Simulation summary

* dissociation of adsorbed CH3OH into adsorbed CH3O and H on Ru(0001) with 1.3 preadsorbed ethylbenzene molecules per nm², 1.59 nm² cell, PhEt: ethylbenzene: r²SCAN+rVV10//rev-vdW-DF2 (remark: the same calculation in rev-vdW-DF2 missed its lab check on clean surfaces' barriers; any barrier to entering the layer is left out) TS energy vs. gas-phase reactant -0.17 eV
* the reaction MoO2Br2* → MoOBr2* + O* on Mo(110) precovered with 6.2 O per nm², 1.12 nm² cell: r²SCAN+rVV10//rev-vdW-DF2 (remark: the same calculation in rev-vdW-DF2 missed its lab check on clean surfaces' barriers; the layer rearranges into a higher form than its reference, and a lower one may exist) TS energy vs. gas-phase reactant -4.21 eV, transition-state destabilisation relative to the clean surface, both energies referenced to the gas (positive = less stable) 1.50 eV
* decomposition of adsorbed RhCl(CO)2 to adsorbed RhCl(CO) and adsorbed CO on Rh(111) with 23.8 preadsorbed B atoms per nm², cell cross-section 1.01 nm^2: optB88-vdW//rev-vdW-DF2 (remark: the same calculation in rev-vdW-DF2 missed its lab check on clean surfaces' barriers; the layer has a lower arrangement that the search missed; the barrier may be too high, as the path starts above the reactants' lowest state; the surface itself rearranges; the layer rearranges into a lower form than its reference) TS energy vs. gas-phase reactant -3.33 eV, transition-state destabilisation relative to the clean surface, both energies referenced to the gas (positive = less stable) -0.07 eV
* the reaction Ir(CH2CHCH2)(CO)3* → Ir(CH2CCH2)(CO)3* + H* on Ir(111): rev-vdW-DF2 (remark: this method missed its lab check; the barrier may be far too high, as the path may not begin at the reactant's lowest pose; it probably has a faster way to split) TS energy vs. gas-phase reactant -3.47 eV
* fluorine transfer to the surface (TiF4* → TiF3* + F*) on Si-terminated C54-TiSi2(111) with an initial Ti adatom density of 17.6 nm⁻², cell cross-section 1.36 nm^2: RPBE//rev-vdW-DF2 (remark: the saddle has no imaginary mode on a rigid slab) TS energy vs. gas-phase reactant -3.26 eV